First-principles data

Formula  Space group  Case  Method  Work function [eV]
Ta2Mo3  R-3m  (0001) surface, 4.6 Å film  HSE12s  3.51
NiAl₅ intermetallic  P3̄m1  (101̄0) surface plane, 4.9 Å film  MS0  4.11
tin monoarsenide  P6₃/mmc  (101̄0) surface plane, 6.9 Å film  GGA-PBEsol  4.73
Ca₄Ir intermetallic  I4₁/amd  (001) surface plane, 8.1 Å film  r²SCAN+SOC  2.73